Calculated properties

With M11, we obtain for monoclinic LiVSeS2 (space group #8) a calculated band gap Eg of 6.3 eV.
With HSE06 hybrid DFT, we obtain for Zr4Al5B3 (space group P-6m2) a calculated band gap Eg of 0.0 eV.